{"formula": "Sn3As2Se6", "sg": "P-3", "case": "Sb substituting for Sn (6-fold site), 1 in 9", "xc": "r2SCAN+SOC", "remark": "doubtful: it includes the strain energy of another functional's geometry", "substitution energy [eV]": 1.21}
{"formula": "monoclinic Mg2O5Zn3", "sg": "#8", "case": "substitutional Al impurity at the Zn site (site 1 of 2), 1 out of 9", "xc": "optB88-vdW", "remark": "doubtful: it includes the strain energy of another functional's geometry", "substitution energy [eV]": -2.35}
{"formula": "NaScP2S6", "sg": "Fdd2", "case": "Zr substituting for Sc, 1 in 4", "xc": "HSE06", "remark": "doubtful: it includes the strain energy of another functional's geometry", "substitution energy [eV]": 1.63}
{"formula": "rhombohedral Cl6K2ScTl", "sg": "#146", "case": "substitutional Rb impurity at the K site (site 1 of 2), 1 out of 8", "xc": "r2SCAN+rVV10", "substitution energy [eV]": -0.14}
{"formula": "tetragonal NbSeSi", "sg": "#129", "case": "substitutional As impurity at the Si site, 1 out of 8", "xc": "LDA", "remark": "doubtful: it includes the strain energy of another functional's geometry", "substitution energy [eV]": 0.74}
{"formula": "LiNbO3-type O3TiZn", "case": "substitutional Re impurity at the Zn site, 1 out of 8", "xc": "N12", "remark": "doubtful: it includes the strain energy of another functional's geometry", "substitution energy [eV]": 2.98}
{"formula": "monoclinic As2BiSc4", "sg": "#11", "case": "substitutional Pb impurity at the Bi site, 1 out of 4", "xc": "PBEsol", "substitution energy [eV]": 0.61}
{"formula": "tetragonal Cu2GaIn3", "sg": "#115", "case": "substitutional Ag impurity at the In site (site 2 of 3), 1 out of 12", "xc": "PET-MAD-S 1.6 (machine-learned potential)", "substitution energy [eV]": 0.28}
{"formula": "trigonal Bi2GeSb2Te7", "sg": "#164", "case": "substitutional Br impurity at the Te site (next to 3 Sb), 1 out of 21", "xc": "PET-OMAD-S (machine-learned potential)", "remark": "doubtful: it includes the strain energy of another functional's geometry", "substitution energy [eV]": -0.44}
{"formula": "δ-Pd2Al3", "sg": "P-3m1", "case": "Sn substituting for Pd, 1 in 18", "xc": "PBEsol", "substitution energy [eV]": 2.91}
{"formula": "tetragonal BCaNPd", "sg": "#129", "case": "substitutional Ba impurity at the Ca site, 1 out of 16", "xc": "r2SCAN+SOC", "remark": "doubtful: it includes the strain energy of another functional's geometry", "substitution energy [eV]": 1.16}
{"formula": "Zn2Sn2P3Sb", "sg": "C2", "case": "Si substituting for Sb, 1 in 4", "xc": "r2SCAN", "substitution energy [eV]": 1.04}
{"formula": "orthorhombic NbO8TiV2", "sg": "#35", "case": "substitutional Re impurity at the Nb site, 1 out of 4", "xc": "PBEsol", "remark": "doubtful: the cell isn't fully relaxed", "substitution energy [eV]": 3.71}
{"formula": "monoclinic CuGe2Mn2", "sg": "#13", "case": "substitutional Ga impurity at the Ge site (6-fold site), 1 out of 12", "xc": "HSE06", "remark": "doubtful: it includes the strain energy of another functional's geometry", "substitution energy [eV]": -0.08}
{"formula": "tetragonal RhTi2", "sg": "#139", "case": "substitutional Lu impurity at the Rh site, 1 out of 9", "xc": "AM05", "remark": "doubtful: it includes the strain energy of another functional's geometry", "substitution energy [eV]": 3.60}
{"formula": "L12 Rh3Ti", "case": "substitutional Pb impurity at the Ti site, 1 out of 8", "xc": "HSE06", "substitution energy [eV]": 2.74}
{"formula": "monoclinic S8Sn2TiZr", "sg": "#10", "case": "substitutional Br impurity at the S site (next to 2 Sn and 1 Ti), 1 out of 16", "xc": "PET-OMAD-S (machine-learned potential)", "remark": "doubtful: it includes the strain energy of another functional's geometry", "substitution energy [eV]": -0.76}
{"formula": "rhombohedral KNbO3", "sg": "#160", "case": "substitutional Se impurity at the Nb site, 1 out of 9", "xc": "HSE06", "remark": "doubtful: it includes the strain energy of another functional's geometry", "substitution energy [eV]": 9.43}
{"formula": "FeSi", "sg": "Pm-3m", "case": "Ta substituting for Fe, 1 in 16", "xc": "PET-OMat-S (machine-learned potential)", "substitution energy [eV]": 2.81}
{"formula": "orthorhombic N6Nb2Ti3V", "sg": "#25", "case": "substitutional Bi impurity at the Nb site (site 1 of 2), 1 out of 8", "xc": "LDA", "remark": "doubtful: it includes the strain energy of another functional's geometry", "substitution energy [eV]": 7.84}
{"formula": "SrCa3Sn4O12", "sg": "Pm", "case": "In substituting for Sn (site 2 of 2), 1 in 8", "xc": "r2SCAN", "substitution energy [eV]": 2.58}
{"formula": "monoclinic P2Se4Zr5", "sg": "#12", "case": "substitutional Pb impurity at the Zr site (site 1 of 3), 1 out of 15", "xc": "PET-OMAD-S (machine-learned potential)", "remark": "doubtful: it includes the strain energy of another functional's geometry", "substitution energy [eV]": 3.09}
{"formula": "trigonal Al3Ga5N5P3", "sg": "#156", "case": "substitutional Ge impurity at the Ga site (site 4 of 5), 1 out of 15", "xc": "HSE06", "substitution energy [eV]": 1.56}
{"formula": "orthorhombic La2Pd3Sn4Zn", "sg": "#21", "case": "substitutional Pt impurity at the Pd site (5-fold site), 1 out of 9", "xc": "HSE06", "substitution energy [eV]": -0.27}
{"formula": "tetragonal GaMn2Ta", "sg": "#123", "case": "substitutional vanadium impurity at the Ta site, 1 out of 8", "xc": "r2SCAN", "remark": "doubtful", "substitution energy [eV]": -0.37}
{"formula": "cubic SnTi3", "sg": "#221", "case": "substitutional Gd impurity at the Ti site, 1 out of 24", "xc": "MACE-MPA-0 (machine-learned potential)", "substitution energy [eV]": 0.70}
{"formula": "monoclinic CuS2SeY4", "sg": "#10", "case": "substitutional Ta impurity at the Y site (next to 2 Cu, 3 S and 1 Se), 1 out of 16", "xc": "r2SCAN", "substitution energy [eV]": 3.05}
{"formula": "trigonal CrMoN4Ti2", "sg": "#156", "case": "substitutional W impurity at the Cr site, 1 out of 4", "xc": "mBEEF", "remark": "doubtful: it includes the strain energy of another functional's geometry", "substitution energy [eV]": -0.59}
{"formula": "β-Li3O4Ta", "case": "substitutional vanadium impurity at the Ta site, 1 out of 4", "xc": "r2SCAN+D3(BJ)-ATM", "substitution energy [eV]": 1.98}
{"formula": "monoclinic GaIn7Se4Te4", "sg": "#6", "case": "substitutional S impurity at the Te site (site 1 of 4), 1 out of 8", "xc": "LDA", "remark": "doubtful: it includes the strain energy of another functional's geometry", "substitution energy [eV]": -0.71}
{"formula": "orthorhombic La3Ru", "sg": "#62", "case": "substitutional Co impurity at the Ru site, 1 out of 8", "xc": "MACE-MPA-0 (machine-learned potential)", "substitution energy [eV]": 0.50}
{"formula": "monoclinic Al7As3P4", "sg": "#5", "case": "substitutional Se impurity at the P site (site 2 of 2), 1 out of 8", "xc": "r2SCAN", "substitution energy [eV]": 0.81}